First-principles data

Calculations on the (100) SrNi₄Al surface (No. 65) (treated as non-magnetic) with r2SCAN meta-GGA yield an E_vac − E_F of 3.51 eV.

With r2SCAN meta-GGA, we obtain for the (0001) KNb₂S₄ surface (No. 187) a surface formation energy of 0.34 J m⁻².

Calculations on Cs2SeS (Pmc21) with r2SCAN+rVV10 yield a D_calc of 4.40 g/cm³ and an E_coh per atom of 2.98 eV/atom.

Calculations on AlIn₃As₂Sb₂/InAs (cation first, ε = +0.8% in InAs) with HSE06 with PBE spin-orbit shift and PBE potential alignment (remark: positive if it keeps its carrier in the second material) yield a valence-band lineup of -0.220 eV and an offset between the conduction band minima of 0.444 eV.

With r2SCAN meta-GGA, we obtain for LiBa₂LuSi₂ (No. 115) a volume of 29.2 Å^3/atom.

Calculations on the (100) surface of ReIr (Pmma) with DFT (PBE) yield a surface formation energy of 2.84 J m⁻².

With r2SCAN+rVV10, we obtain for ZrVGe (I4/mmm) a magnetization M of 0.00 μB per atom.

With r2SCAN+rVV10, we obtain for the point defect Na_Sr in Sr₂NI (strontium nitride iodide) (No. 166) a full width at half-maximum (FWHM) of the defect-related PL band at 300 K of 0.37 eV and a total Huang-Rhys (HR) factor of the defect centre of 13.8.